Within r2SCAN, Ra2YPaO6 (space group Fm-3m) is found to have a density of 8.28 g/cm³, an energy above competing phases of -96 meV/atom and a cohesive energy of 6.63 eV/atom.
YbCrTeO6 (space group P2_12_12) was studied in r²SCAN+U, where its net magnetic moment equals 0.0 μB/atom.
Ca2ZrN2 (space group R-3m) was studied in r²SCAN+rVV10, where its formation energy equals -1.4 eV/atom.
Tl2TaF6 (space group F-43m) was studied in r2SCAN, where its largest atomic moment equals 0.14 μB, its magnetisation equals 0.04 T, its size of the spin polarisation at Fermi level equals 99 % and its lead of parallel spins over the best other order equals 27 meV per magnetic atom.
Within optB86b-vdW, Cs2PtTe2 (space group Immm) is found to have a calculated band gap of 0.9 eV.
Within r²SCAN+U, Sr2FeSnO5 (space group Ima2) is found to have a net magnetic moment of 0.0 μB/atom.
Within r2SCAN, NaCuS (space group P4/nmm) is found to have a density of 3.96 g/cm³, an energy above competing phases of 46 meV/atom and a cohesive energy of 3.40 eV/atom.
Within PBE, TiV2S3 (space group P6_3/mmc) is found to have a density of 4.90 g/cm³, an energy above competing phases of 85 meV/atom, a cohesive energy of 5.27 eV/atom and a states at Fermi level of 0.77 per eV per atom.
Within rev-vdW-DF2, TaNbC (space group P3m1) is found to have a calculated band gap of 0.0 eV.
Li2Be2O3 (space group I2_13) was studied in HSE06, where its volume equals 9 Å³/atom.
Within an independent-particle absorption spectrum (r²SCAN, shifted to HSE06's gap), Ca2HgTeO6 (space group P-1) (gap: HSE06, wavelength: 589, thickness: 500) is found to have a Abbe number of 24.3.
Zr6Rh2Au (space group I4/mcm) was studied in r2SCAN, where its formation energy equals -0.5 eV/atom.
Ba2GeS4 (space group Ama2) was studied in PBE, where its calculated band gap equals 2.6 eV.
Within PBE, Fe3Co3Ga2 (space group Im-3m) is found to have a formation energy of -0.1 eV/atom.
zircon-type ThGeO4 was studied in r²SCAN+rVV10, where its density equals 7.14 g/cm³, its energy above competing phases equals 19 meV/atom and its cohesive energy equals 6.69 eV/atom. Experimentally, it has a density of 7.08 g/cm³ (zircon (β), directly measured density).
ThMnCoSb2 (space group I4/mmm) was studied in r2SCAN, where its net magnetic moment equals 0.0 μB/atom.